low-density non-crystalline InGaZnO4 (mass density 4.75 g/cm³), hydroxyl's O at interstitial H (charge +1) / r2SCAN ΔSCF (remark: a learned potential made the glass; without the cell's charged background, about 0.2 eV higher per unit of positive charge; some sites aren't minima in HSE06; some sites include a lasting rearrangement of the glass) / average O 1s binding energy shift of 32 sites with respect to the O average in the defect-free film 1.71 eV / O 1s binding energy minus its mean over O atoms in the defect-free film, lowest of 32 sites 0.92 eV / shift in O 1s core-electron binding energy (ΔCEBE) from the O average of the film without defects, maximum of 32 sites 2.30 eV / mean O 1s binding-energy shift of the 4 sites coordinated by 1 Ga and 1 Zn, referenced to the mean for O in the defect-free film 1.73 eV / mean O 1s core-level binding-energy shift over the 4 sites bonded to 2 In (relative to the O mean in the defect-free film) 1.58 eV / mean O 1s binding-energy shift of the 3 sites coordinated by 2 In and 1 Ga, referenced to the mean for O in the defect-free film 1.59 eV